## HfP₂O₆ClF (space group P3m1, trigonal)
SCAN+rVV10 results
remark: doubtful
effective mass of electrons: 1.04 m₀

## Au2BrI (space group P42cm), sheet, 4 layers
rVV10 results
effective mass of electrons: 1.17 m₀

## AlNbO₄ (space group C2/c, monoclinic)
DFT-PBEsol results
remark: doubtful
effective mass of electrons: 3.88 m₀

## ScBiSb₂S₃Te₃ (space group Pm, monoclinic)
r2SCAN+D3(BJ) results
effective mass of electrons: 0.46 m₀

## La₂GeI₂ (space group P3̄m1, trigonal)
PBEsol+D3 results
remark: doubtful: the gap is so narrow that the bands may be inverted
effective mass of electrons: 0.24 m₀

## In2Cu2Hf2SeS5 (space group Pm)
DFT-PBEsol results
remark: doubtful: the gap is so narrow that the bands may be inverted
effective mass of electrons: 0.63 m₀

## InSbSe3 (space group Cmc21)
r2SCAN+D3(BJ) results
effective mass of electrons: 0.28 m₀

## PbRuO₃ (space group P2₁/m, monoclinic)
rVV10 results
remark: doubtful
effective mass of electrons: 3.20 m₀

## InAlTeS₂ (space group Cm, monoclinic)
r2SCAN+D3(BJ) results
effective mass of electrons: 0.27 m₀

## InAl₂As₃ (space group Cc, monoclinic)
DFT-r2SCAN results
effective mass of electrons: 0.10 m₀

## HfPt2S2Se4 (space group C2/m), sheet, 2 layers
rVV10 results
effective mass of electrons: 0.57 m₀

## In₂Ga₂AlSb₅ (space group I4̄m2, tetragonal)
HSE12s results
effective mass of electrons: 0.05 m₀

## Na2TeF6 (space group P312)
WC results
effective mass of electrons: 1.92 m₀

## TiGa₂F₈ (space group C2/m, monoclinic)
DFT (LDA) results
remark: doubtful
effective mass of electrons: 2.64 m₀

## MoSeTe (space group P63mc), sheet, 2 layers
DFT-HSE06 results
remark: doubtful
effective mass of electrons: 0.56 m₀

## Ga₃TeSeS (space group Cm, monoclinic), freestanding sheet, 2L
r2SCAN+D3(BJ) results
remark: doubtful
effective mass of electrons: 0.21 m₀